HgSnS (P21/m), (010) surface, 9.9 Å film; rMS-RPBEl; computed band gap 0.15 eV
BeHg4Te5, (010) film, about 9 Å thick (on the ordered crystal's own axes), with Se for the outermost Te; r2SCAN; electron affinity 4.48 eV
Tl2HgSiTe4 (I-42m), neutral H interstitial defect (H_i), 32-atom cell; r2SCAN; largest shift of a host atom 0.948 Å
Ni2Cu4Al9 (P-3m1), Cd dopant on a Cu site (Cd_Cu) (next to 8 Al and 3 Ni), 1 in 12; PBEsol; density of states within about 0.4 eV of the Fermi level 0.239 states/eV per atom